Computed values

non-crystalline In-Zn oxide of metal composition In:Zn = 1:2, O atom (bonded to 3 In and 1 Zn; 3.99 Å from the defect) at interstitial H (charge -1; as H on metal; nearest metals Zn at 1.8 Å, In at 2.0 Å, In at 2.1 Å, Zn at 2.9 Å and Zn at 2.9 Å); r2SCAN (remark: such values missed their lab check; a learned potential made the glass; usually not the lowest form at this charge; includes a lasting rearrangement of the glass; the sign means little, as η is near 1); ¹⁷O quadrupolar coupling constant C_Q: -2.66 MHz; EFG asymmetry parameter η: 0.91
non-crystalline In-Zn oxide of metal composition In:Zn = 1:1, O atom (bonded to 4 In; 2.62 Å from the defect) at interstitial H (charge -1; as H on metal; nearest metals In at 1.9 Å, In at 2.0 Å, In at 2.6 Å, In at 3.2 Å and In at 3.5 Å); r2SCAN (remark: such values missed their lab check; a learned potential made the glass; usually not the lowest form at this charge); ¹⁷O quadrupolar coupling constant C_Q: -2.47 MHz; EFG asymmetry parameter η: 0.68
amorphous In-Ga oxide (In:Ga = 3:1), O atom (bonded to 2 In and 1 Ga; 3.58 Å from the defect) at interstitial H (charge -1; as a hydroxyl; nearest metals In at 2.4 Å, Ga at 2.6 Å, In at 2.6 Å, In at 2.7 Å and In at 2.8 Å); r2SCAN (remark: such values missed their lab check; a learned potential made the glass; it may ionize in a larger cell; metals trap two of the electrons, and in HSE06 such forms are almost never as stable as charge +1); ¹⁷O quadrupolar coupling constant C_Q: 4.36 MHz; EFG asymmetry parameter η: 0.33
amorphous In-Ga-Zn-O (In:Ga:Zn = 1:1:2), O atom (bonded to 1 In and 2 Ga; 3.35 Å from the defect) at an O vacancy holding one H (charge -1; as H on metal; the missing O was bonded to 1 Ga and 2 Zn; nearest metals Zn at 1.6 Å, Ga at 1.7 Å, Zn at 2.1 Å, Zn at 3.2 Å and Ga at 3.3 Å); HSE06 on r2SCAN geometries (remark: such values missed their lab check; a learned potential made the glass; it may ionize in a larger cell; metals trap two of the electrons, and in HSE06 such forms are almost never as stable as charge +1); ¹⁷O quadrupolar coupling constant C_Q: 5.95 MHz
amorphous In-Ga-Zn oxide (In:Ga:Zn = 1:4:1), O atom (bonded to 2 Ga and 1 Zn; 3.13 Å from the defect) at an O vacancy (charge 0; the missing O was bonded to 1 Ga and 2 Zn; nearest metals Zn at 1.5 Å, Ga at 1.7 Å, Zn at 1.9 Å, Ga at 3.2 Å and In at 3.6 Å); r2SCAN (remark: such values missed their lab check; a learned potential made the glass; includes a lasting rearrangement of the glass); ¹⁷O quadrupolar coupling constant C_Q: 5.76 MHz; EFG asymmetry parameter η: 0.77
amorphous In-Ga-Zn-O (In:Ga:Zn = 2:3:1), O atom (bonded to 2 In, 1 Ga and 1 Zn; 2.97 Å from the defect) at an O vacancy (charge +2; the missing O was bonded to 1 In and 2 Ga; nearest metals Ga at 2.2 Å, In at 2.2 Å, Ga at 2.8 Å, Zn at 3.0 Å and In at 3.1 Å); HSE06 on r2SCAN geometries (remark: such values missed their lab check; a learned potential made the glass); ¹⁷O quadrupolar coupling constant C_Q: -3.34 MHz
amorphous In-Ga-Zn-O (In:Ga:Zn = 3:2:1), O atom (bonded to 2 In, 1 Ga and 1 Zn; 3.66 Å from the defect) at interstitial H (charge +1; as a hydroxyl; nearest metals Zn at 2.3 Å, Ga at 2.4 Å, In at 2.6 Å, Ga at 3.0 Å and In at 3.0 Å); r2SCAN (remark: such values missed their lab check; a learned potential made the glass); ¹⁷O quadrupolar coupling constant C_Q: -2.56 MHz; EFG asymmetry parameter η: 0.67
amorphous Ga-Zn oxide (Ga:Zn = 1:1), O atom (bonded to 2 Ga and 1 Zn; 2.81 Å from the defect) at an O vacancy holding one H (charge -1; as H on metal; the missing O was bonded to 2 Ga and 1 Zn; nearest metals Ga at 1.7 Å, Ga at 2.0 Å, Zn at 2.2 Å, Ga at 3.6 Å and Ga at 3.6 Å); HSE06 on r2SCAN geometries (remark: such values missed their lab check; a learned potential made the glass; metals trap two of the electrons); ¹⁷O quadrupolar coupling constant C_Q: 4.96 MHz
amorphous In-Ga-Zn oxide (In:Ga:Zn = 2:1:2), O atom (bonded to 2 In and 1 Ga at 1.84 to 2.25 Å), defect-free, quenched sample 5; HSE06 on r2SCAN geometries (remark: such values missed their lab check; a learned potential made the glass); ¹⁷O quadrupolar coupling constant C_Q: 4.81 MHz
amorphous InGaZnO4, O atom (bonded to 3 In and 1 Zn; 4.00 Å from the defect) at an O vacancy with one H 4.0 Å away (charge -1; as H on metal; the missing O was bonded to 1 In, 1 Ga and 1 Zn; the metals nearest to the vacant site are Ga at 1.4 Å, In at 1.7 Å, Zn at 2.2 Å, Zn at 3.3 Å and In at 3.5 Å); r2SCAN (remark: such values missed their lab check; a learned potential made the glass; metals trap two of the electrons, and in HSE06 such forms are almost never as stable as charge +1); ¹⁷O quadrupolar coupling constant C_Q: 2.31 MHz; EFG asymmetry parameter η: 0.29
amorphous Ga-Zn oxide (Ga:Zn = 2:1), O atom (bonded to 2 Ga and 1 Zn; 2.35 Å from the defect) at an O vacancy holding two H (charge +2; as one H on metal and a hydroxyl; the missing O was bonded to 2 Ga and 1 Zn; nearest metals Zn at 1.7 Å, Ga at 1.8 Å, Ga at 3.1 Å, Ga at 3.3 Å and Ga at 3.3 Å); HSE06 on r2SCAN geometries (remark: such values missed their lab check; a learned potential made the glass; includes a lasting rearrangement of the glass); ¹⁷O quadrupolar coupling constant C_Q: -4.16 MHz
non-crystalline Ga-Zn oxide of metal composition Ga:Zn = 1:5, O atom (bonded to 4 Zn; 3.15 Å from the defect) at an O vacancy holding one H (charge -1; as H on metal; the missing O was bonded to 1 Ga and 3 Zn; nearest metals Ga at 1.7 Å, Zn at 1.8 Å, Zn at 2.3 Å, Zn at 2.6 Å and Zn at 3.1 Å); HSE06 on r2SCAN geometries (remark: such values missed their lab check; a learned potential made the glass; it may ionize in a larger cell; metals trap two of the electrons, and in HSE06 such forms are almost never as stable as charge +1); ¹⁷O quadrupolar coupling constant C_Q: 3.00 MHz
glassy Ga$_{2}$O$_{3}$, O atom (neighbours Ga at 1.80 Å (which has 3 O), Ga at 1.83 Å (4 O), Ga at 2.17 Å (5 O); 2.6 Å from the defect) at an O vacancy holding two H (charge 0; as two H on metals; the missing O was bonded to 3 Ga; nearest metals Ga at 1.8 Å, Ga at 1.9 Å, Ga at 2.0 Å, Ga at 2.8 Å and Ga at 3.2 Å); HSE06 on r2SCAN geometries (remark: such values missed their lab check; a learned potential made the glass); ¹⁷O quadrupolar coupling constant C_Q: 5.97 MHz; EFG asymmetry parameter η: 0.27
amorphous In-Ga-Zn-O (In:Ga:Zn = 1:2:1), O atom (bonded to 1 In, 2 Ga and 1 Zn; 2.86 Å from the defect) at an O vacancy holding two H (charge 0; as two H on metals; the missing O was bonded to 1 In, 1 Ga and 1 Zn; nearest metals Zn at 1.8 Å, Ga at 2.1 Å, In at 2.6 Å, Ga at 3.1 Å and Ga at 3.2 Å); HSE06 on r2SCAN geometries (remark: such values missed their lab check; a learned potential made the glass); ¹⁷O quadrupolar coupling constant C_Q: 2.75 MHz
non-crystalline Ga-Zn oxide of metal composition Ga:Zn = 5:1, O atom (bonded to 2 Ga and 1 Zn; 3.25 Å from the defect) at interstitial H (charge -1; as a hydroxyl; nearest metals Ga at 2.3 Å, Ga at 2.3 Å, Zn at 3.0 Å, Ga at 3.0 Å and Ga at 3.1 Å); r2SCAN (remark: such values missed their lab check; a learned potential made the glass; the structure isn't a minimum in HSE06; metals trap two of the electrons); ¹⁷O quadrupolar coupling constant C_Q: 5.63 MHz; EFG asymmetry parameter η: 0.13
amorphous In-Ga-Zn-O (In:Ga:Zn = 1:3:2), O atom (neighbours Ga at 1.78 Å (which has 3 O), Zn at 2.01 Å (5 O), In at 2.12 Å (5 O); 2.69 Å from the defect) at an O vacancy holding one H (charge +1; as H on metal; the missing O was bonded to 2 Ga and 1 Zn; nearest metals Ga at 1.8 Å, Ga at 1.9 Å, Zn at 2.2 Å, Ga at 2.9 Å and Zn at 3.4 Å); LAK on r2SCAN geometries (remark: such values missed their lab check; a learned potential made the glass); ¹⁷O quadrupolar coupling constant C_Q: 4.45 MHz; EFG asymmetry parameter η: 0.88
non-crystalline In-Zn oxide of metal composition In:Zn = 2:1, O atom (bonded to 2 In and 2 Zn; to 1 In and 2 Zn without the defect; 2.92 Å from the defect) at two interstitial H from a split H2 (charge 0; as one H on metal and a hydroxyl; the metals nearest to either H are Zn at 1.6 Å, Zn at 2.4 Å, In at 2.5 Å, Zn at 2.6 Å and In at 2.7 Å); r2SCAN (remark: such values missed their lab check; a learned potential made the glass); ¹⁷O quadrupolar coupling constant C_Q: 0.84 MHz; EFG asymmetry parameter η: 0.87
amorphous In-Ga-Zn-O (In:Ga:Zn = 1:3:6), O atom (bonded to 1 Ga and 3 Zn; 1.53 Å from the defect) at interstitial H (charge +1; as a hydroxyl; nearest metals Ga at 2.2 Å, Zn at 2.3 Å, Zn at 2.3 Å, Zn at 2.7 Å and Zn at 2.8 Å); LAK on r2SCAN geometries (remark: such values missed their lab check; a learned potential made the glass; includes a lasting rearrangement of the glass); ¹⁷O quadrupolar coupling constant C_Q: 3.10 MHz
non-crystalline Ga-Zn oxide of metal composition Ga:Zn = 1:2, O atom (bonded to 1 Ga and 2 Zn; 3.29 Å from the defect) at an O vacancy with one H 3.9 Å away (charge -1; as H on metal; the missing O was bonded to 4 Zn; the metals nearest to the vacant site are Zn at 1.6 Å, Zn at 1.8 Å, Zn at 1.9 Å, Zn at 2.1 Å and Zn at 2.9 Å); LAK on r2SCAN geometries (remark: such values missed their lab check; a learned potential made the glass; it may ionize in a larger cell; metals trap two of the electrons, and in HSE06 such forms are almost never as stable as charge +1); ¹⁷O quadrupolar coupling constant C_Q: -5.48 MHz
amorphous In-Ga-Zn-O (In:Ga:Zn = 10:1:1), O atom (bonded to 3 In and 1 Zn; 3.80 Å from the defect) at interstitial H (charge -1; as a hydroxyl; nearest metals In at 2.7 Å, In at 2.8 Å, Zn at 2.9 Å, In at 3.2 Å and In at 3.3 Å); HSE06 on r2SCAN geometries (remark: such values missed their lab check; a learned potential made the glass; it may ionize in a larger cell; metals trap two of the electrons, and in HSE06 such forms are almost never as stable as charge +1; the sign means little, as η is near 1); ¹⁷O quadrupolar coupling constant C_Q: -1.79 MHz
amorphous In-Ga oxide (In:Ga = 1:5), O atom (bonded to 3 Ga; 2.71 Å from the defect) at an O vacancy (charge +2; the missing O was bonded to 4 Ga; nearest metals Ga at 2.2 Å, Ga at 2.3 Å, Ga at 3.1 Å, Ga at 3.1 Å and Ga at 3.1 Å); r2SCAN (remark: such values missed their lab check; a learned potential made the glass; includes a lasting rearrangement of the glass); ¹⁷O quadrupolar coupling constant C_Q: 4.69 MHz; EFG asymmetry parameter η: 0.89
non-crystalline In-Ga oxide of metal composition In:Ga = 1:2, O atom (bonded to 2 In and 1 Ga; 3.81 Å from the defect) at an O vacancy holding one H (charge -1; as H on metal; the missing O was bonded to 2 Ga; nearest metals Ga at 1.4 Å, Ga at 1.7 Å, Ga at 2.6 Å, In at 2.9 Å and In at 3.5 Å); LAK on r2SCAN geometries (remark: such values missed their lab check; a learned potential made the glass; metals trap two of the electrons, and in HSE06 such forms are almost never as stable as charge +1); ¹⁷O quadrupolar coupling constant C_Q: 4.88 MHz
non-crystalline In-Ga oxide of metal composition In:Ga = 2:1, O atom (bonded to 1 In and 2 Ga at 1.87 to 2.37 Å), defect-free quenched configuration #5; HSE06 on r2SCAN geometries (remark: such values missed their lab check; a learned potential made the glass); ¹⁷O quadrupolar coupling constant C_Q: 6.13 MHz
amorphous In-Ga-Zn-O (In:Ga:Zn = 3:1:1), O atom (bonded to 3 In and 1 Ga; 3.02 Å from the defect) at interstitial H (charge -1; as a hydroxyl; nearest metals Ga at 2.5 Å, In at 2.6 Å, In at 2.6 Å, Ga at 2.6 Å and In at 3.1 Å); r2SCAN (remark: such values missed their lab check; a learned potential made the glass; metals trap two of the electrons, and in HSE06 such forms are almost never as stable as charge +1; the sign means little, as η is near 1); ¹⁷O quadrupolar coupling constant C_Q: -3.49 MHz; EFG asymmetry parameter η: 0.91